Formula, Symmetry, Method, Result
Mo3TiN4, R-3m, LAK, DOS near E_F (about ±0.2 eV) 0.512 states/eV per atom
Zr2V3N5, R-3m, DFT-PBEsol, DOS near E_F (about ±0.2 eV) 0.660 states/eV per atom; largest local magnetic moment (spin contribution) 0.000 Bohr magnetons